Simulation summary

According to HSE06 on r2SCAN geometries, a Ga atom (bonded to 4 O; 2.66 Å from the defect) at interstitial H (charge +1; as a hydroxyl; nearest metals In at 2.4 Å, Zn at 2.5 Å, Zn at 2.6 Å, In at 2.6 Å and Ga at 2.7 Å) in amorphous InGaZnO4 (remark: such values missed their lab check; a learned potential made the glass) has a ⁷¹Ga quadrupolar coupling constant C_Q of -11.0 MHz.